compound & space group & functional & C K-edge linear dichroism [Mb] & energy of the first C K-edge peak below the conduction band minimum (BSE) [eV] \\
\hline
SiCO4 & I-4 & BSE on r2SCAN & 3.70 & 2.9 \\
CH$_{2}$O$_{2}$F$_{2}$·HF & P2$_{1}$ & BSE on r2SCAN & 29.30 & 4.7 \\
cubic diamond (C) & - & BSE on r2SCAN & 0.00 & -0.3 \\